| crystal | space group | case | functional | remark | result | lab value |
|---|---|---|---|---|---|---|
| SnCuZr | P6₃mc | - | PBEsol | - | softest optical mode frequency at q = 0 (negative if unstable) 86.18 cm⁻¹ | - |
| Cu2HgGeS3Te | Cm | - | HSE06 | - | formation enthalpy -0.34 eV per atom | - |
| Ti₅MgN₆ | C2/m | Ti-site Zr (site 3 of 3), 1/15 substitution | PBEsol | - | mean density of states in a window of roughly ±0.4 eV centred on EF 0.307 states/eV per atom | - |
| CsK2Sb | Fm-3m | (110) surface, 9.1 Å film | LAK | - | CBM depth below vacuum 2.48 eV | CsK2Sb (cubic, Fm-3m): electron affinity = 1.1 eV (p-type) |
| Ir₅Ge₇ | I4mm | - | r2SCAN+SOC | - | mean density of states in a window of roughly ±0.4 eV centred on EF 0.370 states/eV per atom | - |
| RhSrAs (001) surface | P2₁3 | film 9.7 angstroms in thickness | PBEsol | - | mean density of states in a window of roughly ±0.2 eV centred on EF 0.520 states/eV per atom | - |
| L12 TiPt3 | Pm-3m | Zr substituting for Pt, 16.7% Zr | HSE06 | - | mean density of states in a window of roughly ±0.4 eV centred on EF 0.564 states/eV per atom | - |
| CuRaB₂O₅ | C2 | Cu-site Al, 12.5% Al doping | r2SCAN | - | a-axis lattice constant 6.463 angstrom; b-axis lattice constant 9.178 angstrom; unit-cell parameter c 4.250 angstrom; avg. dopant–NN distance (4 neighbors) 1.757 angstrom; relative change in volume per atom -0.215 % | - |
| Mg2PbS3 | - | (11-20) film, about 8 Å thick (on the ordered crystal's own axes), with Zn for the outermost Pb | HSE03 | - | CBM depth below vacuum 4.22 eV | - |
| AlRhIrMg (110) surface | F4̄3m | film 6.4 angstroms in thickness | HSE06 | - | E_vac − EF 4.46 eV | - |
| AgYMg₄ | Pmma | - | PET-MAD-S 1.6 (machine-learned potential) | - | Voigt–Reuss–Hill shear modulus 17.00 GPa; Hill Young's modulus EH 45.54 GPa; Voigt-Reuss-Hill Poisson ratio ν_VRH 0.340; polycrystalline P-wave velocity 4.471 km/s; speed of sound (shear waves, polycrystal) 2.204 km/s; ΘD (elastic) 258.1 K | - |
| Mg2ScPd | Cmcm | Ti substituting for Sc, 1 in 6 | PBEsol | - | ΔE_sub 1.14 eV | - |
| GaInNAs | Cm | neutral Ga on the In site (next to 1 As and 3 N), pure-element reservoirs, 32-atom supercell | HSE06 | doubtful: it includes the strain energy of another functional's geometry | formation enthalpy -0.02 eV | - |
| NbBiO₄ (010) surface | C2/c | film 16.8 angstroms in thickness | r2SCAN | - | ionization potential (IP) 7.58 eV | - |
| AlNiSc₂ (110) surface | P4/mmm | film 9.1 angstroms in thickness | PBEsol | - | computed bandgap 0.00 eV | - |
| NiPt₄Co₃ | I4/mmm | - | PBEsol | - | bulk modulus B 252 GPa | - |